| compound | symmetry | case | theory | remark | result |
|---|---|---|---|---|---|
| HCOOH adsorbed on Ru(10-15) precovered with 8.9 O per nm² | - | 1.35 nm² cell | RPBE//rev-vdW-DF2 | the same calculation in rev-vdW-DF2 missed its lab check on clean surfaces; the search may have missed a lower arrangement of the layer | binding energy to the surface (negative if bound) -0.25 eV |
| amorphous indium-gallium oxide (1:1 In:Ga) | - | O atom (bonded to 2 In and 1 Ga; 3.75 Å from the defect) at interstitial H (charge +1; as a hydroxyl; nearest metals In at 2.7 Å, In at 2.7 Å, In at 2.8 Å, Ga at 3.0 Å and Ga at 3.4 Å) | DFT-r2SCAN | such values missed their lab check; a learned potential made the glass | ¹⁷O C_Q 6.53 MHz; asymmetry parameter η of the electric field gradient tensor 0.07 |
| Nb2N | P-31m | carbon diffusing interstitially, in its stable configuration C displaces N and occupies its site, in the direction of fastest diffusion, which lies in the (001) plane | RPBE + harmonic transition-state theory on rescaled r2SCAN geometries and vibrations | not checked against measurements; the lowest interstitial has a host atom off its site, which may take a high barrier to reach; in the undisturbed crystal it would dissolve less, bind to vacancies more strongly and perhaps move faster; reaching this path from the most stable site may cost more | log10 of the diffusion coefficient in m²/s at 100 °C -46.9; log10 of the diffusion coefficient in m²/s at 400 °C -29.1; log10 of the diffusion coefficient in m²/s at 800 °C -20.8; activation energy for diffusion from the Arrhenius slope at 400 °C 2.97 eV; log10 of the diffusion pre-exponential factor D0 (m²/s) at 400 °C -6.8 |
| substrate-free GeO2 film (tetragonal rutile, P42/mnm) with (101) orientation and 6 layers of cations | - | each face: 1 O sites substituted by 2 F per site, 2×1 cell, 46 Å² | r2SCAN+rVV10 | not checked against measurements | average bond length d_avg of F at the surface (cation coordination number 1) 1.73 angstrom; ⟨q_Bader⟩ for surface F coordinated by 1 cation -0.69 e; ⟨dM–O⟩ for surface μ_2-O 1.79 angstrom; mean net Bader charge of surface O coordinated to 2 metal atoms -1.20 e; ⟨dM–O⟩ for surface μ_3-O 1.90 angstrom; mean net Bader charge of surface O coordinated to 3 metal atoms -1.28 e |
| bare (111)-oriented gold surface | - | ordered monolayer of the phosphonic acid C10H6F17O3P (R-PO(OH)2 → RPO3* + H2, R = 1H,1H,2H,2H-perfluorodecyl), 3.43 × 10¹⁴ molecules/cm², 1 per cell | rev-vdW-DF2 | not checked against measurements; without the herringbone reconstruction | energy change per molecule on reaction of the gas with the uncoated surface (negative if energy is released) 0.52 eV; energy change per unit area on reaction of the gas with the uncoated surface (negative if energy is released) 1.8 eV/nm²; work function Φ of the uncoated substrate 5.47 eV |
| bare (111)-oriented aluminum surface | - | N atom (in NH; bonded to H, and to 3 Al of the surface) of the adsorbed product of the step NH2* → NH* + H* (earlier: NH2 is adsorbed alone), at a coverage of 0.91/nm² | RPBE ΔSCF on r2SCAN+rVV10 geometries | its lab check passed, but had no case like this; the product may have lower forms | BE(N 1s) relative to the Fermi edge with single-line experimental calibration 397.48 eV |
| a bilayer of H-WSeTe (Se-W-Te from the bottom) in AbA CbC stacking | - | sites lettered from the bottom, anions in capitals | r2SCAN+rVV10 | not checked against measurements | Ev(K) vs. top-surface vacuum level -4.160 eV; projected weight of the highest-energy valence band state on layer 1 from the bottom 99 %; projected weight of the highest-energy valence band state on layer 2 from the bottom 1 %; E_CBM(K) − E_vac (top side) -3.304 eV; layer 1 character of the conduction-band minimum (bottom layer = 1) 0.00 %; layer 2 character of the conduction-band minimum (bottom layer = 1) 100 % |
| initial complex formed between Ru(CH2CHCHCH2)(CO)2 and H2O in the gas phase before the oxidative-addition step that yields RuH(CH2CHCHCH2)(OH)(CO)2 | - | total electron spin 0 | PBE0-D3(BJ)//ωB97X-D3(BJ) | not checked against measurements | H_rel (298 K, separated reactants as zero) -51.1 kJ mol⁻¹ |
| amorphous InGaZnO_x (In/Ga/Zn molar ratio 2/3/1) | - | Ga atom (bonded to 5 O at 1.82 to 2.23 Å), melt-quench model no. 6, without defects | HSE06 on r2SCAN geometries | such values missed their lab check; a learned potential made the glass | ⁷¹Ga C_Q 17.4 MHz |
| amorphous Al2O3 layer between (001)-oriented TaN electrodes with an additional 4.8 oxygen atoms per square nanometre | - | added F atom (bonded to 1 Al at 1.91 Å and 1 Ta at 2.21 Å with an angle of 173°; 2.1 Å into the amorphous Al2O3 from the electrode's outer plane) at F on O's site (2.1 Å into the amorphous Al2O3 from the electrode's outer plane) in a stack | PBEsol ΔSCF on r2SCAN geometries | atoms' shifts narrowly missed their lab check; one small model of the interface; the stack has a lower, rebuilt form; the oxide's binding energies are probably too high | F 1s CEBE (zero at EF, scale calibrated to one measured line) 686.24 eV |
| CoSi | P213 | boron diffusing interstitially, highest saddle point for 3D diffusion, B coordinated by 3 Co and 1 Si, host Si displaced from lattice sites | DFT-r2SCAN | rough, from a coarse k-mesh | Ω_rel 12.3 Å³ |
| neighbouring Co_W + O_Se defect pair in a free-standing 2H-WSe2 monolayer | - | - | rev-vdW-DF2 | not checked against measurements | binding energy of the complex (positive means attraction) for neutral pair from neutral constituents 0.31 eV |
| outward hopping of atomic oxygen at Si-terminated tetragonal MoSi2(112) | - | least strongly bound atom of the O adlayer (4.8 nm⁻², 4 per cell), from its lowest-energy site within 2.15 Å below the surface to its lowest-energy adsorption site, other adatoms remaining on the surface | BEEF-vdW on rescaled rev-vdW-DF2 geometries | not checked against measurements; a lower route may have been missed; not the effective barrier, as the route passes a lower minimum that would trap the atom | energy of the saddle point relative to the starting site, without zero-point energy 0.27 eV |
| amorphous indium-zinc oxide (5:1 In:Zn) | - | Zn atom (neighbours O at 1.94, 2.04, 2.11 and 2.43 Å; H at 1.75 Å; nearest metal In at 3.07 Å; 1.75 Å from the defect) at an O vacancy with one H 3.4 Å away (charge -1; as H on metal; the missing O was bonded to 3 In and 1 Zn; the metals nearest to the vacant site are In at 1.7 Å, In at 2.0 Å, In at 2.4 Å, In at 2.5 Å and Zn at 3.7 Å) | HSE06 on r2SCAN geometries | such values missed their lab check; a learned potential made the glass; the structure isn't a minimum in HSE06; it may ionize in a larger cell; metals trap two of the electrons, and in HSE06 such forms are almost never as stable as charge +1 | C_Q(⁶⁷Zn) -23.0 MHz; asymmetry parameter η of the electric field gradient tensor 0.80 |
| amorphous InGaZnO_x (In/Ga/Zn molar ratio 3/2/1) | - | O atom (neighbours Ga at 1.82 Å (which has 4 O), Zn at 1.95 Å (4 O), Ga at 1.98 Å (5 O)), melt-quench model no. 6, without defects | LAK ΔSCF on r2SCAN geometries | not checked against measurements; a learned potential made the glass | O 1s core-level binding energy shift relative to the O average in the defect-free film 0.20 eV |
| [AsO2(C3H2O4)(OH)]²⁻(aq) | - | tetrahedral, singlet, ligand bound by 1 carboxyl O; ligand, in any protonation state: malonate | ωB97M-V/SMD//B3LYP-D4 with no outer waters | - | As IAO atomic charge 2.10 e; IAO partial charge summed over the malonate ligand -1.44 e; average IAO charge per oxo ligand -1.08 e; OH ligand charge (IAO) -0.51 e; highest IAO charge on any H atom 0.381 e |